DFT results

A neutral Zn-site vacancy in spinel zinc indate (Fd-3m) (Zn-rich) was studied in r²SCAN, where its defect formation energy without geometry optimisation equals 7.91 eV and its change in total magnetic moment equals 2 Bohr magnetons. A neutral Gd-site vacancy in Y5Gd3O12 (P1) (Wyckoff position 1a at (0.03, 0.75, 0.22), Gd-rich limit) was studied in r²SCAN, where its defect formation energy without geometry optimisation equals 15.07 eV and its change in total magnetic moment equals 6 Bohr magnetons. A neutral Se-site vacancy in BaB2Se6 (Cmce) (16g site at (0.21, 0.19, 0.59), under Se-rich conditions) was studied in r²SCAN, where its defect formation energy without geometry optimisation equals 2.20 eV and its change in total magnetic moment equals 0.0 Bohr magnetons. Within r²SCAN, a neutral Ru-site vacancy in RuMgLa4 (F-43m) (Ru-rich) is found to have a defect formation energy without geometry optimisation of 1.71 eV and a change in total magnetic moment of 0.0 Bohr magnetons. A neutral Ba-site vacancy in Ti4Sr3BaO12 (I4mm) (Ba-rich) was studied in r²SCAN, where its defect formation energy without geometry optimisation equals 9.99 eV and its change in total magnetic moment equals 0.0 Bohr magnetons. A neutral O-site vacancy in Gd4CaO7 (P-1) (Wyckoff 2i, x = 0.44, y = 0.02, z = 0.72, oxygen-rich growth) was studied in r²SCAN, where its defect formation energy without geometry optimisation equals 6.63 eV and its change in total magnetic moment equals 0.0 Bohr magnetons. Within r²SCAN, a neutral Mg-site vacancy in GaMgLa (P-62m) (Mg-rich) is found to have a defect formation energy without geometry optimisation of 1.62 eV. A neutral Al-site vacancy in ordered In0.75Al0.25Sb (P-43m) (Al-rich) was studied in r²SCAN+rVV10, where its defect formation energy without geometry optimisation equals 3.04 eV. Within r²SCAN, a neutral Gd vacancy in GdAlO3 perovskite (Pnma) (Gd-rich) is found to have a defect formation energy without geometry optimisation of 14.71 eV and a change in total magnetic moment of 10 Bohr magnetons. Within r²SCAN, a neutral O-site vacancy in Ca2PO3N (Pnma) (Wyckoff position 4c at (0.49, 0.25, 0.55), O-rich limit) is found to have a defect formation energy without geometry optimisation of 5.60 eV and a change in total magnetic moment of 0.0 Bohr magnetons. A neutral Sn vacancy in NiAs-type CuSn (P63/mmc) (Sn-rich) was studied in r²SCAN, where its defect formation energy without geometry optimisation equals 1.67 eV and its change in total magnetic moment equals 0.0 Bohr magnetons. Within r²SCAN, a neutral Ta-site vacancy in TaTiC2 (R-3m) (Ta-rich) is found to have a defect formation energy without geometry optimisation of 6.50 eV and a change in total magnetic moment of 0.0 Bohr magnetons. A neutral Pt-site vacancy in Ga9Pt2Y3 (Immm) (Pt-rich) was studied in r²SCAN, where its defect formation energy without geometry optimisation equals 2.57 eV and its change in total magnetic moment equals 0.0 Bohr magnetons. A neutral Sr-site vacancy in SrBa3N2F2 (Cm) (Sr-rich) was studied in r²SCAN, where its defect formation energy without geometry optimisation equals 5.44 eV and its change in total magnetic moment equals 2 Bohr magnetons. A neutral La-site vacancy in Hf2GdLaO7 (Imma) (La-rich) was studied in r²SCAN, where its defect formation energy without geometry optimisation equals 15.73 eV and its change in total magnetic moment equals 1 Bohr magnetons. Within r²SCAN, a neutral W-site vacancy in wolframite-type magnesium wolframate (W-rich) is found to have a defect formation energy without geometry optimisation of 19.53 eV and a change in total magnetic moment of 0.0 Bohr magnetons. A neutral Ta-site vacancy in M'-lutetium orthotantalate (Ta-rich) was studied in r²SCAN, where its defect formation energy without geometry optimisation equals 18.95 eV and its change in total magnetic moment equals 1 Bohr magnetons. A neutral Ba vacancy in BaZn5 (Cmcm) (Ba-rich) was studied in r²SCAN, where its defect formation energy without geometry optimisation equals 2.79 eV. A neutral Au-site vacancy in SnAuCe (P63mc) (Au-rich) was studied in r²SCAN, where its defect formation energy without geometry optimisation equals 1.69 eV. Within r²SCAN, a neutral O vacancy in Hf7ZrO16 (P1) (site 1a at 0.68 0.43 0.3, O-rich) is found to have a defect formation energy without geometry optimisation of 6.60 eV and a change in total magnetic moment of 0.0 Bohr magnetons. Within r²SCAN, a neutral Ca-site vacancy in Ni2CaGe2 (I4/mmm) (Ca-rich) is found to have a defect formation energy without geometry optimisation of 3.59 eV and a change in total magnetic moment of 0.0 Bohr magnetons. Within r²SCAN+rVV10, a neutral Au vacancy in Cs2AgAuCl6 (I4/mmm) (Au-rich) is found to have a defect formation energy without geometry optimisation of 3.00 eV. Within r²SCAN, a neutral Ag-site vacancy in FeAgCa2O3Se (P4/nmm) (Ag-rich) (remark: Another defect let the crystal relax to a form that is 8 meV per atom lower, so the crystal is unstable at 0 K, and these numbers are for the undistorted form) is found to have a defect formation energy without geometry optimisation of 0.59 eV. Within r²SCAN, a neutral O-site vacancy in Y2Si3O3N4 melilite (Wyckoff position 2c at (0, 0.5, 0.82), O-rich limit) is found to have a defect formation energy without geometry optimisation of 6.37 eV and a change in total magnetic moment of 0.0 Bohr magnetons.